SCAN run on HfAl₃ (Pm3̄m, #221), same cell size and shape as HfRh₃ (remark: doubtful) finished: average Fermi velocity = 8.375 10⁵ m/s
GGA-PBE run on Nb₄TiCN₄ (R3m, #160) finished: V/N = 10.7 Å3/atom
r²SCAN run on SnGeN₂ (Ima2, #46), +1.5% biaxial strain in (001), no Poisson relaxation finished: electron effective mass m* = 0.27 m₀
MACE-MPA-0+D3(BJ) (machine-learned potential) run on CdHg2ZnTe4 (Pmm2), +2.4% uniaxial strain along [001] finished: energy difference ΔE with respect to the unstrained lattice = 1.284 meV atom⁻¹, longitudinal stress in uniaxial tension (+) or compression (−) = 0.537 GPa